We ran r2SCAN on monoclinic FeB3 [P21/m, monoclinic] and found that its incompressibility is 283 GPa. We ran r2SCAN+rVV10 on PdMo13S26 [R3] and found that its incompressibility is 56 GPa. We ran r2SCAN+rVV10 on monoclinic KNbSe2 [Cm, monoclinic] and found that its incompressibility is 56 GPa. We ran r2SCAN on tetragonal MnNi3Pt4 [I4/mmm, tetragonal] and found that its incompressibility is 219 GPa. We ran r2SCAN on tetragonal Mn4Rh3Pd2Cd3 [P4/mmm, tetragonal] and found that its incompressibility is 110 GPa. When Zr8Si7Te9 [P-4m2] is calculated with r2SCAN+rVV10, the incompressibility is 52 GPa. When Si2BC2P [Cmc21] is calculated with r2SCAN+rVV10, the incompressibility is 203 GPa. When monoclinic CoTeSe [P21/c, monoclinic] is calculated with r2SCAN, the incompressibility is 85 GPa. When trigonal Ti3Te2O12 [P-31c, trigonal] is calculated with r2SCAN, the incompressibility is 114 GPa. We ran r2SCAN on trigonal CsSc9Se12 [P31m, trigonal] and found that its incompressibility is 32 GPa. We ran r2SCAN on Zr3C2N [P4/nmm] and found that its incompressibility is 239 GPa. When orthorhombic Bi2Ni9Se2S6 [Pmmm, orthorhombic] is calculated with r2SCAN, the incompressibility is 119 GPa. We ran r2SCAN on rhombohedral Hf3Si2N6 [R-3m, rhombohedral] and found that its incompressibility is 116 GPa. When cubic Ti8N7 [Fm-3m, cubic] is calculated with r2SCAN, the incompressibility is 265 GPa. In the lab, Sc2O3 (Ia-3) shows a bulk modulus of 154 GPa. We ran r2SCAN+rVV10 on Sc2O3 [C2/m] and found that its incompressibility is 163 GPa. When orthorhombic ordered Ga0.25Al0.75GeAsO6 [Pmm2, orthorhombic] is calculated with r2SCAN+rVV10, the incompressibility is 251 GPa.